DFT results

* amorphous In-Ga-Zn oxide (In:Ga:Zn = 3:2:1), O atom (bonded to 3 In and 1 Ga; 3.97 Å from the defect) at interstitial H (charge -1; as a hydroxyl; nearest metals In at 2.6 Å, Zn at 2.6 Å, In at 2.7 Å, Ga at 2.8 Å and Ga at 3.0 Å): HSE06 on r²SCAN geometries (remark: such values missed their lab check; a learned potential made the glass; it may ionize in a larger cell; metals trap two of the electrons, and in HSE06 such forms are almost never as stable as charge +1) ¹⁷O QCC (C_Q) 1.79 MHz
* amorphous indium-zinc oxide (5:1 In:Zn), O atom (bonded to 3 In at 2.08 to 2.10 Å) (the higher in coupling of 2 such), defect-free, quenched sample 3: r2SCAN (remark: such values missed their lab check; a learned potential made the glass; the sign means little, as η is near 1) ¹⁷O QCC (C_Q) 2.75 MHz, asymmetry η_Q of the quadrupole coupling tensor 0.93
* amorphous indium-zinc oxide (1:2 In:Zn), O atom (bonded to 1 In and 3 Zn at 1.96 to 2.23 Å) (the higher in coupling of 2 such), defect-free, quenched sample 4: r2SCAN (remark: such values missed their lab check; a learned potential made the glass) ¹⁷O QCC (C_Q) 2.74 MHz, asymmetry η_Q of the quadrupole coupling tensor 0.65
* amorphous indium-gallium oxide (1:1 In:Ga), O atom (bonded to 1 In and 2 Ga; 2.94 Å from the defect) at an O vacancy holding one H (charge -1; as H on metal; the missing O was bonded to 1 In and 2 Ga; nearest metals Ga at 1.7 Å, In at 2.0 Å, Ga at 3.0 Å, Ga at 3.5 Å and Ga at 3.5 Å): HSE06 on r²SCAN geometries (remark: such values missed their lab check; a learned potential made the glass; it may ionize in a larger cell; metals trap two of the electrons, and in HSE06 such forms are almost never as stable as charge +1; includes a lasting rearrangement of the glass) ¹⁷O QCC (C_Q) -2.33 MHz
* In-Ga-Zn oxide (amorphous, 2:1:3 metal atomic ratio), O atom (bonded to 2 In and 2 Zn; 3.07 Å from the defect) at an O vacancy holding two H (charge +2; as one H on metal and a hydroxyl; the missing O was bonded to 1 Ga and 3 Zn; nearest metals Zn at 1.9 Å, Zn at 2.0 Å, Zn at 2.3 Å, Ga at 3.1 Å and Zn at 3.4 Å): LAK on r²SCAN geometries (remark: such values missed their lab check; a learned potential made the glass) ¹⁷O QCC (C_Q) 2.76 MHz
* a-InGaZnO₄, O atom (bonded to 1 In and 2 Ga; 3.55 Å from the defect) at an O vacancy with one H 2.7 Å away (charge -1; as H on metal; the missing O was bonded to 1 In and 2 Zn; the metals nearest to the vacant site are Zn at 1.2 Å, Zn at 1.8 Å, In at 2.3 Å, Ga at 2.9 Å and Ga at 2.9 Å): r2SCAN (remark: such values missed their lab check; a learned potential made the glass; metals trap two of the electrons, and in HSE06 such forms are almost never as stable as charge +1) ¹⁷O QCC (C_Q) 5.46 MHz, asymmetry η_Q of the quadrupole coupling tensor 0.79
* amorphous gallium-zinc oxide (2:1 Ga:Zn), O atom (bonded to 2 Ga and 1 Zn at 1.83 to 2.12 Å), defect-free, quenched sample 6: HSE06 on r²SCAN geometries (remark: such values missed their lab check; a learned potential made the glass) ¹⁷O QCC (C_Q) 4.20 MHz
* In-Ga-Zn oxide (amorphous, 2:3:1 metal atomic ratio), O atom (bonded to 2 In and 1 Ga; 2.98 Å from the defect) at interstitial H (charge -1; as a hydroxyl; nearest metals In at 2.6 Å, In at 2.7 Å, In at 2.7 Å, In at 2.8 Å and In at 2.9 Å): r2SCAN (remark: such values missed their lab check; a learned potential made the glass; it may ionize in a larger cell; metals trap two of the electrons, and in HSE06 such forms are almost never as stable as charge +1; includes a lasting rearrangement of the glass) ¹⁷O QCC (C_Q) 4.28 MHz, asymmetry η_Q of the quadrupole coupling tensor 0.80
* amorphous indium-gallium oxide (2:1 In:Ga), O atom (bonded to 1 In and 2 Ga; to 2 In and 2 Ga without the defect; 2.74 Å from the defect) at interstitial H (charge -1; as H on metal; nearest metals Ga at 1.6 Å, In at 2.1 Å, In at 2.6 Å, In at 3.2 Å and In at 3.5 Å): r2SCAN (remark: such values missed their lab check; a learned potential made the glass; usually not the lowest form at this charge; the sign means little, as η is near 1) ¹⁷O QCC (C_Q) 4.13 MHz, asymmetry η_Q of the quadrupole coupling tensor 0.98
* amorphous Ga-Zn oxide (Ga:Zn = 1:1), O atom (bonded to 2 Ga and 1 Zn; to 2 Ga and 2 Zn without the defect; 2.29 Å from the defect) at an O vacancy (charge +2; the missing O was bonded to 2 Ga and 2 Zn; nearest metals Ga at 2.2 Å, Zn at 2.4 Å, Zn at 2.5 Å, Ga at 2.6 Å and Ga at 3.2 Å): r2SCAN (remark: such values missed their lab check; a learned potential made the glass) ¹⁷O QCC (C_Q) 5.21 MHz, asymmetry η_Q of the quadrupole coupling tensor 0.37
* In-Ga-Zn oxide (amorphous, 1:4:1 metal atomic ratio), O atom (bonded to 2 Ga and 1 Zn; 3.91 Å from the defect) at interstitial H (charge +1; as a hydroxyl; nearest metals Ga at 2.3 Å, Ga at 2.4 Å, Ga at 2.7 Å, Ga at 3.0 Å and Ga at 3.0 Å): LAK on r²SCAN geometries (remark: such values missed their lab check; a learned potential made the glass) ¹⁷O QCC (C_Q) 4.07 MHz
* amorphous indium-gallium oxide (1:2 In:Ga), O atom (neighbours Ga at 1.86 Å (which has 4 O), Ga at 1.87 Å (3 O), In at 2.27 Å (6 O); 2.2 Å from the defect) at an O vacancy (charge 0; the missing O was bonded to 1 In and 2 Ga; nearest metals Ga at 1.2 Å, In at 2.2 Å, Ga at 2.6 Å, Ga at 2.8 Å and Ga at 3.5 Å): r2SCAN (remark: such values missed their lab check; a learned potential made the glass) ¹⁷O QCC (C_Q) 5.93 MHz, asymmetry η_Q of the quadrupole coupling tensor 0.34